| Compound | Symmetry | System | Method | Remark | Result |
|---|---|---|---|---|---|
| AuAg | R-3m | (10-10) surface, 5.1 Å film | GGA-PBE | - | work function φ 4.73 eV |
| orthorhombic CoFe | No. 65 | (010) surface plane, 16.1 Å film | GGA-PBE | - | mean density of states in a window of roughly ±0.2 eV centred on E_F 0.876 states/eV per atom; spin polarisation near the Fermi level -64.67 %; maximum atom-resolved spin moment 2.879 Bohr magnetons |
| orthorhombic K₃TaNb₂O₉ | No. 38 | neutral vacancy on the potassium sublattice (site 1 of 2), 30-atom cell | r²SCAN | doubtful: the moment doesn't fit the electron count, so bands are partly filled on this k-mesh | total spin moment m_s of the cell 0.519 Bohr magnetons; maximum atom-resolved spin moment 0.040 Bohr magnetons |
| monoclinic YGaAlN₃ | No. 9 | - | GGA-PBEsol | - | average high-frequency dielectric constant 5.869 |
| tetragonal Ti₂Ag | No. 139 | (001) surface plane, 11.8 Å film | r²SCAN | - | mean density of states in a window of roughly ±0.2 eV centred on E_F 1.461 states/eV per atom |
| orthorhombic Ba₂TiNbO₆ | No. 65 | phosphorus incorporated on the oxygen sublattice (next to 2 Ti), 1 in 18 | r2SCAN+D3(BJ) | doubtful: it includes the strain energy of another functional's geometry | substitution energy E_sub 6.18 eV |
| tetragonal In₂SbBi | No. 99 | - | PBE+D3(BJ) | - | a 4.892 Å; lattice parameter c 14.28 Å; crystallographic density D_x 8.173 g/cm³; average nearest-neighbour interatomic distance 3.068 Å; average interlayer distance d 14.28 Å |
| cubic ordered Zn₀.₅Cd₀.₅Cr₂S₄ | No. 216 | - | GGA-PBEsol | - | maximum atom-resolved spin moment 2.737 Bohr magnetons |
| trigonal Sn₂GeSeTe₂ | No. 156 | - | PET-OMAD-S (machine-learned potential) | - | softest optical mode frequency at q = 0 (negative if unstable) 43.56 cm^-1 |
| orthorhombic ordered Sn₀.₅Ge₀.₅O₂ | No. 65 | - | GGA-PBE | - | Hill shear modulus 94.20 GPa; E_VRH 239.2 GPa |
| monoclinic BiSbTe₃ | No. 10 | - | PBE+D3(BJ) | - | mean atomic volume 33.1 A^3/atom |
| trigonal InAl₂ | No. 164 | (10-10) surface plane, 15.9 Å film | GGA-PBE | - | mean density of states in a window of roughly ±0.2 eV centred on E_F 0.447 states/eV per atom |
| SnWO5 | Cm | - | GGA-PBEsol | - | electron effective mass 1.65 mₑ |
| trigonal Si₃GeSn₂ | No. 156 | (11-20) surface plane, 6.1 Å film, hydrogen-capped | r²SCAN | - | VBM depth below vacuum 4.92 eV |
| HfSiO4 | Cmmm | (010) surface, 9.8 Å film | r2SCAN+D3(BJ)-ATM | - | surface energy σ 1.78 J/m^2 |
| tetragonal CrAu₄ | No. 87 | (110) surface plane, 4.6 Å film | RPBE | - | total magnetic moment per atom 0.83 μB per atom |